Calculated properties

According to Hartree-Fock, a B_C center in KC (potassium carbide) [I41/acd, tetragonal] (1 in 16) has a net spin moment of the cell of 1 μB and a largest spin moment on one atom of 0.337 μB.

At the SG4 level, La13Zn2 [P-1] shows a density of states within about 0.4 eV of the Fermi level of 1.456 states/eV per atom.

According to PBEsol+SOC, a (110)-oriented surface of Rh-Ni-Cu compound RhNiCu4 [P4/mmm, tetragonal] (3.6 Å film) has a magnetic moment of 0.1 μB per atom.

At the HSE06 hybrid DFT level, the (11-20) surface of ScSH [P-6m2] (8.7 Å film) shows an ionization energy of 5.7 eV.

According to r2SCAN meta-GGA, KMgAgSe2 (potassium magnesium silver selenide) [Cmme, orthorhombic] has a computed widest gap near the Fermi level of 2.232 eV and a computed gap between filled and empty levels of 2.232 eV.

According to HISS+SOC, CdSnSb2 (cadmium tin antimonide) [I-42d, tetragonal] has a computed band gap of 0.1 eV.

At the SOGGA11 level, a Mg_Sn center in Ir-Sn compound IrSn [P-3m1, trigonal] (1 in 18) shows a density of states within about 0.4 eV of the Fermi level of 0.427 states/eV per atom.

According to DFT (PBEsol), Ti3Pt2NiSi3 [Imm2] has a bulk modulus of 176 GPa.

At the r²SCAN+SOC level, the Mo-Al compound MoAl5 [R-3c, rhombohedral] shows a density of states within about 0.4 eV of the Fermi level of 0.258 states/eV per atom.

At the DFT (PBEsol) level, RhSbO4 [I41md] shows a density of states within about 0.4 eV of the Fermi level of 0.241 states/eV per atom.

According to OFR2, Y substituting for Sc (15-fold site) in Sc5Si3 [P63/mcm] (1 in 30) has a density of states within about 0.4 eV of the Fermi level of 0.647 states/eV per atom.

According to r²SCAN+D3(BJ), an isolated sheet of AsP [P3m1, trigonal] (1 layer) (remark: doubtful) has an electron affinity of 4.2 eV.